Simulation summary

1. Mg₃CdSSeTe₂ (No. 8): PBEsol electron effective mass 0.18 m_e